Computed values

DFT-r2SCAN predicts that Ca<sub>2</sub>YSbO<sub>6</sub> (space group R-3) has an electron mass (in the ab plane) of 0.49 m_e and an electron mass (along c) of 0.43 m_e.

r2SCAN+rVV10 predicts that C5H7AgO2 (space group P21/c) has an electron mass (at 4° from c) of 1.4 m_e, an electron mass (at 4° from the normal to the bc plane) of 12 m_e and an electron mass (along b) of 45 m_e.